First-principles data

Formula; Symmetry; Case; Method; Remark; Result; measured
hcp calcium metal; -; (0001) surface plane, film 19.2 angstroms in thickness; DFT-HSE06; -; calculated band gap 0.00 eV; bulk Ca (phase not stated): band gap 0 eV (metallic, no gap)
BiBa4TeO; P21/m; V_Ba⁰ (14-fold site), 28-atom supercell, elemental reference states; GAM; doubtful: it includes the strain energy of another functional's geometry; E_f -0.88 eV; -
zirconium gallium selenide ZrGaSe; P4/nmm; Ga_Zr⁰, 24-atom supercell, elemental reference states; r2SCAN+SOC; doubtful: it includes the strain energy of another functional's geometry; E_f 3.50 eV; -
CuAlF6; R-3; -; SevenNet-l3i5 (machine-learned potential); -; "Voigt–Reuss–Hill shear modulus 41.93 GPa; VRH Young's modulus 92.29 GPa; second-order elastic constant C11 78.56 GPa; second-order elastic constant C12 -10.17 GPa; second-order elastic constant C13 31.35 GPa; second-order elastic constant C33 124.1 GPa"; -
sodium cobalt tin oxide Na2CoSnO4; P2/m; -; DFT-HSE06; -; "calculated largest gap near E_F 2.857 eV; calculated energy of the lowest unoccupied state relative to the highest occupied state 2.857 eV; maximum local spin moment 2.695 μ_B"; -
magnesium nickel phosphide MgNi2P2; I4/mmm; (100) surface plane, film 11.5 angstroms in thickness; DFT-PBEsol; -; surface energy 1.23 J/m²; -
Ta-Nb-W compound Ta2NbW3; Cmmm; (010) surface plane, film 13.6 angstroms in thickness; HSE12; -; work function Φ 4.91 eV; -
Cs3BAs2; C2/c; -; DFT-PBEsol; -; bulk elastic modulus 15 GPa; -
calcium ruthenium iron phosphide CaRuFeP2; I-4m2; V_P⁰, 25 atoms/cell; DFT-PBEsol; -; "average nearest-neighbor outward relaxation at the defect site -0.017 Å; maximum host-atom displacement 0.196 Å"; -
mercury zinc cadmium sulfide HgZn2CdS4; Pm; -; WC; -; volume 21.8 A^3/atom; -
Cd4HgS2Se3; Cm; neutral Se vacancy (next to 4 Cd), 30-atom cell, from the pure elements; DFT-HSE06; doubtful: it includes the strain energy of another functional's geometry; E_f 3.12 eV; -
rubidium silver bismuth chloride; I4/m; (100) surface plane, film 3.7 angstroms in thickness; DFT-HSE06; -; ionisation energy 6.19 eV; -
TiRu2Al; P4/mmm; -; DFT-r2SCAN; -; average DOS within approximately ±0.4 eV of the Fermi level 0.589 states/eV per atom; -
thallium indium telluride Tl5In3Te4; P3m1; -; DFT-PBEsol; -; volume 32.2 A^3/atom; -
tin germanide SnGe5; Cm; Sn_Ge⁰ (site 10 of 10), Ge-rich case, periodic cell with 36 atoms; SevenNet-l3i5 (machine-learned potential); -; E_f -0.10 eV; -
titanium bismuth iron oxide TiBi2FeO6; R3; V_Bi⁰ (site 2 of 2), 30 atoms/cell; DFT (LDA); -; "total spin moment m_s of the cell 15 μ_B; maximum local spin moment 4.089 μ_B"; -
Ba-Pt-In compound BaPt2In; P63/mmc; (10-10) surface plane, film 8.0 angstroms in thickness; DFT-r2SCAN; -; "mean nearest-neighbor separation 2.780 Å; vertical distance between the film's topmost and bottommost nuclei 6.427 Å; shortest interatomic distance d_min 2.624 Å"; -
zinc hafnium tin oxide Zn4HfSnO8; P2/m; F_O (next to 2 Sn and 2 Zn), 1 of 16 replaced; DFT-HSE06; -; "calculated largest gap near E_F 2.679 eV; calculated energy of the lowest unoccupied state relative to the highest occupied state 0.000 eV"; -
yttrium scandium oxide YScO4; Cm; (010) surface plane, film 7.1 angstroms in thickness; DFT-HSE06; -; calculated band gap 4.07 eV; -
lithium uranium molybdenum oxide Li2UMo2O10; P-1; F_O (site 4 of 5), doped with 5% fluorine; DFT-PBEsol; -; "lattice parameter a 5.538 Å; b-axis lattice constant 5.686 Å; c-axis length 8.218 Å; mean shortest interatomic distance from the doping site 1.956 Å; change in average atomic volume -1.738 %"; -
Hf-Ti-Bi compound HfTiBi; Pnma; (100) surface plane, film 10.9 angstroms in thickness; r2SCAN+SOC; doubtful: it includes the strain energy of another functional's geometry; surface energy 1.72 J/m²; -
Sn5S6Se4; C2/m; sheet, 1-layer slab; HSE06+D3; -; cleavage energy 0.21 J/m²; -
AlB2As3; P3m1; V_Al⁰, 54 atoms/cell; DFT-r2SCAN; -; "average nearest-neighbor outward relaxation at the defect site -0.288 Å; maximum host-atom displacement 0.386 Å"; -
Y8GaGe3Te4; R-3m; neutral Ga-on-Ge antisite, 32-atom cell; DFT-r2SCAN; -; average DOS within approximately ±0.4 eV of the Fermi level 0.438 states/eV per atom; -